crystal; space group; method; bulk elastic modulus [GPa]
monoclinic Y₂Co₂RhSi; C2/m, no. 12; DFT (PBEsol); 148
rhombohedral ordered In₀.₂₅Al₀.₇₅P₀.₅Sb₀.₅; R3m, no. 160; PET-OMat-S (machine-learned potential); 56
tetragonal CdSc₂S₄; P4̄2m, no. 111; DFT (PBEsol); 29
triclinic Ca₃At₄I₂; P1̄, no. 2; PET-MAD-S 1.6+D3(BJ) (machine-learned potential); 13